Simulation summary

In5As3Se3 [Pmm2] / r²SCAN+rVV10 / specific heat at constant volume at 298 K: 0.253 J/g·K
CrF₆Si [P-1, no. 2] / r²SCAN+U and HSE06 / largest ω_LO among the polar modes: 902 1/cm
Sc3NiSi3 [C2/m] / r²SCAN / average phonon frequency of the Sc atoms: 213 1/cm / average phonon frequency of the Ni atoms: 174 1/cm / average phonon frequency of the Si atoms: 297 1/cm
1T-cobalt ditelluride / r²SCAN+rVV10 / average phonon frequency of the Co atoms: 198 1/cm / average phonon frequency of the Te atoms: 115 1/cm
Cu₄NiS₇Si₂ [P1, no. 1] / r²SCAN / r.m.s. amplitude of vibration of silicon parallel to the a axis at 298 K: 0.082 Å / rms vibrational amplitude of Si in the b direction at 298 K: 0.082 Å / u_rms of Si along c at 298 K: 0.081 Å / r.m.s. amplitude of vibration of sulfur parallel to the a axis at 298 K: 0.087 Å / rms vibrational amplitude of S in the b direction at 298 K: 0.087 Å / u_rms of S along c at 298 K: 0.088 Å
orthorhombic lanthanum dititanate [Cmc2₁, no. 36], n-type carriers / HSE06+SOC / thermopower at 900 K for a doping level of 1e+18 cm⁻³: -724 uV/K / thermopower at 900 K for a doping level of 1e+19 cm⁻³: -526 uV/K / thermopower at 900 K for a doping level of 1e+20 cm⁻³: -330 uV/K / thermopower at 900 K for a doping level of 1e+21 cm⁻³: -151 uV/K
GaAlTe3 [Cc] / r²SCAN+rVV10 / cell volume per atom: 31.4 Å^3/atom
AuS₃ScSr [P2₁/m, no. 11], temp. 600 K / r²SCAN / median mean free path (MFP) of heat-conducting phonons: 4.3 nm / median group speed of heat-conducting phonon modes: 1.7 km s⁻¹ / median heat-carrier lifetime: 2.4 ps